r2SCAN run on huntite-type HoAl₃B₄O₁₂ finished: elastic constant (C11) = 423 GPa, elastic constant (C12) = 214 GPa, elastic constant (C13) = 99.1 GPa, elastic constant (C33) = 280 GPa, elastic constant (C44) = 75.7 GPa, elastic constant (C14) = 25.7 GPa